Formula, Symmetry, System, Functional, Remark, Result
CaNiN, P42/mmc, r2SCAN structure, r2SCAN meta-GGA, -, Sharvin conductance per unit area through the (001) plane 0.0653 ×10¹⁵ S/m²; Sharvin conductance per unit area through the (100) plane 0.604 ×10¹⁵ S/m²; Sharvin conductance per unit area through the (110) plane 0.737 ×10¹⁵ S/m²; Sharvin conductance per unit area through the (101) plane 0.542 ×10¹⁵ S/m²; Sharvin conductance per unit area through the (111) plane 0.695 ×10¹⁵ S/m²
LaRu2Al2B, P4/mmm, r2SCAN structure, r2SCAN with spin–orbit coupling, -, Sharvin conductance per unit area through the (001) plane 0.338 ×10¹⁵ S/m²; Sharvin conductance per unit area through the (100) plane 0.278 ×10¹⁵ S/m²; Sharvin conductance per unit area through the (110) plane 0.268 ×10¹⁵ S/m²; Sharvin conductance per unit area through the (101) plane 0.316 ×10¹⁵ S/m²; Sharvin conductance per unit area through the (111) plane 0.297 ×10¹⁵ S/m²
HfCuGe2, P4/nmm, r2SCAN structure, r2SCAN with spin–orbit coupling, -, Sharvin conductance per unit area through the (001) plane 0.405 ×10¹⁵ S/m²; Sharvin conductance per unit area through the (100) plane 0.598 ×10¹⁵ S/m²; Sharvin conductance per unit area through the (110) plane 0.548 ×10¹⁵ S/m²; Sharvin conductance per unit area through the (101) plane 0.581 ×10¹⁵ S/m²; Sharvin conductance per unit area through the (111) plane 0.546 ×10¹⁵ S/m²
BaAg, Pnma, "r2SCAN structure, axes b < c < a", LAK, -, Sharvin conductance per unit area through the (111) plane 0.253 ×10¹⁵ S/m²
C14 WBe2, P63/mmc, r2SCAN structure, r2SCAN with spin–orbit coupling, -, Sharvin conductance per unit area through the (0001) plane 0.400 ×10¹⁵ S/m²; Sharvin conductance per unit area through the (10-10) plane 0.299 ×10¹⁵ S/m²; Sharvin conductance per unit area through the (11-20) plane 0.306 ×10¹⁵ S/m²; Sharvin conductance per unit area through the (10-11) plane 0.326 ×10¹⁵ S/m²
half-Heusler PtMgSb, -, crystal structure from r2SCAN, LAK, -, Sharvin conductance per unit area through the (001) plane 0.650 ×10¹⁵ S/m²; Sharvin conductance per unit area through the (110) plane 0.635 ×10¹⁵ S/m²; Sharvin conductance per unit area through the (111) plane 0.666 ×10¹⁵ S/m²
orthorhombic CuIrB, Fdd2, "structure optimized with r2SCAN, axes chosen so that b > a > c", r2SCAN with spin–orbit coupling, -, Sharvin conductance per unit area through the (001) plane 0.216 ×10¹⁵ S/m²; Sharvin conductance per unit area through the (100) plane 0.170 ×10¹⁵ S/m²; Sharvin conductance per unit area through the (010) plane 0.205 ×10¹⁵ S/m²; Sharvin conductance per unit area through the (110) plane 0.198 ×10¹⁵ S/m²; Sharvin conductance per unit area through the (101) plane 0.207 ×10¹⁵ S/m²; Sharvin conductance per unit area through the (011) plane 0.221 ×10¹⁵ S/m²
orthorhombic In4RhCa, Pmma, "r2SCAN-relaxed structure, b < c < a", HSE06 hybrid DFT, -, Sharvin conductance per unit area through the (001) plane 0.216 ×10¹⁵ S/m²; Sharvin conductance per unit area through the (100) plane 0.204 ×10¹⁵ S/m²; Sharvin conductance per unit area through the (010) plane 0.324 ×10¹⁵ S/m²; Sharvin conductance per unit area through the (110) plane 0.304 ×10¹⁵ S/m²; Sharvin conductance per unit area through the (101) plane 0.223 ×10¹⁵ S/m²; Sharvin conductance per unit area through the (011) plane 0.313 ×10¹⁵ S/m²
AlB2-type VB2, P6/mmm, r2SCAN structure, DFT (PBEsol), -, Sharvin conductance per unit area through the (0001) plane 1.17 ×10¹⁵ S/m²; Sharvin conductance per unit area through the (10-10) plane 1.01 ×10¹⁵ S/m²; Sharvin conductance per unit area through the (11-20) plane 1.02 ×10¹⁵ S/m²; Sharvin conductance per unit area through the (10-11) plane 1.06 ×10¹⁵ S/m²
ScCo2Si2, I4/mmm, r2SCAN structure, HSE06 hybrid DFT, -, Sharvin conductance per unit area through the (001) plane 0.648 ×10¹⁵ S/m²; Sharvin conductance per unit area through the (100) plane 0.428 ×10¹⁵ S/m²; Sharvin conductance per unit area through the (110) plane 0.412 ×10¹⁵ S/m²; Sharvin conductance per unit area through the (101) plane 0.462 ×10¹⁵ S/m²; Sharvin conductance per unit area through the (111) plane 0.436 ×10¹⁵ S/m²
orthorhombic MoZrGe, Pnma, "crystal structure from r2SCAN, cell edges b, a, c in order of increasing length", LAK, -, Sharvin conductance per unit area through the (111) plane 0.289 ×10¹⁵ S/m²
tetragonal Mg2BaGe2, I4/mmm, crystal structure from r2SCAN, LAK, -, Sharvin conductance per unit area through the (001) plane 0.0963 ×10¹⁵ S/m²; Sharvin conductance per unit area through the (100) plane 0.0970 ×10¹⁵ S/m²; Sharvin conductance per unit area through the (110) plane 0.102 ×10¹⁵ S/m²; Sharvin conductance per unit area through the (101) plane 0.0991 ×10¹⁵ S/m²; Sharvin conductance per unit area through the (111) plane 0.102 ×10¹⁵ S/m²
CrB-type AlHf, Cmcm, -, r2SCAN with spin–orbit coupling, not checked against measurements, Sharvin conductance per unit area through the (001) plane 0.420 ×10¹⁵ S/m²; Sharvin conductance per unit area through the (100) plane 0.827 ×10¹⁵ S/m²; Sharvin conductance per unit area through the (010) plane 0.403 ×10¹⁵ S/m²; Sharvin conductance per unit area through the (110) plane 0.809 ×10¹⁵ S/m²; Sharvin conductance per unit area through the (101) plane 0.737 ×10¹⁵ S/m²; Sharvin conductance per unit area through the (011) plane 0.417 ×10¹⁵ S/m²
orthorhombic Ni3Lu2Si5, Ibam, "structure optimized with r2SCAN, axes chosen so that b > a > c", r2SCAN with spin–orbit coupling, -, Sharvin conductance per unit area through the (001) plane 0.361 ×10¹⁵ S/m²; Sharvin conductance per unit area through the (100) plane 0.259 ×10¹⁵ S/m²; Sharvin conductance per unit area through the (010) plane 0.329 ×10¹⁵ S/m²; Sharvin conductance per unit area through the (110) plane 0.294 ×10¹⁵ S/m²; Sharvin conductance per unit area through the (101) plane 0.335 ×10¹⁵ S/m²; Sharvin conductance per unit area through the (011) plane 0.359 ×10¹⁵ S/m²
Ag2ScAl, Fm-3m, r2SCAN structure, HSE06 hybrid DFT, -, Sharvin conductance per unit area through the (001) plane 0.483 ×10¹⁵ S/m²; Sharvin conductance per unit area through the (110) plane 0.499 ×10¹⁵ S/m²; Sharvin conductance per unit area through the (111) plane 0.532 ×10¹⁵ S/m²
tetragonal Ru2SrGe2, I4/mmm, crystal structure from r2SCAN, HSE06 hybrid DFT, -, Sharvin conductance per unit area through the (001) plane 0.200 ×10¹⁵ S/m²; Sharvin conductance per unit area through the (100) plane 0.214 ×10¹⁵ S/m²; Sharvin conductance per unit area through the (110) plane 0.221 ×10¹⁵ S/m²; Sharvin conductance per unit area through the (101) plane 0.226 ×10¹⁵ S/m²; Sharvin conductance per unit area through the (111) plane 0.226 ×10¹⁵ S/m²